Calculated properties

Calculations on the (010) facet of monoclinic GaAl₂AsSb₂ [Cm] (thickness t = 6.4 Å) with PBEsol yield an electron affinity of 4.76 eV.
Calculations on the (101̄0) facet of hexagonal Zr₆SiSb₂ [P6̄2m] (thickness t = 6.5 Å) with optPBE-vdW (remark: doubtful: it includes the strain energy of another functional's geometry) yield a surface energy of 1.52 J m⁻².
Calculations on the (100) facet of tetragonal Li₂InSbSe₄ [I4̄m2] (thickness t = 11.1 Å) with r²SCAN yield a surface energy of 0.17 J m⁻².
With r²SCAN, we obtain for a Co-for-Fe substitution in rhombohedral Sc₂Fe₃Ir [R3̄m] (1 in every 12 substituted) (remark: doubtful) a substitutional energy of -0.15 eV.
With r²SCAN, we obtain for a Ba-for-Sr substitution in tetragonal SrCoGa₅ [P4/mmm] (1 in every 4 substituted) a substitutional energy of 0.90 eV.
Calculations on a C-for-O substitution in cubic Cu₆InO₈ [Fm3̄m] (x_C = 12.5%) with LDA+U yield a density of states within about 0.4 eV of the Fermi energy of 0.377 states/eV per atom.
Calculations on a neutral As vacancy in Ti5As3 [P63/mcm] (32-atom cell, Ti-rich) with HSE06 (remark: doubtful: it includes the strain energy of another functional's geometry) yield an E_f of 1.10 eV.
With PBEsol, we obtain for the (001) surface of NbWMo [C2/m] (9.0 Å film) a vacuum work function of 3.30 eV.